DFT results

Crystal	Space group	Case	Functional	Atomic volume [A^3/atom]
AuSr2	Pnnm	+2.4% biaxial strain parallel to (010)	LDA	39.0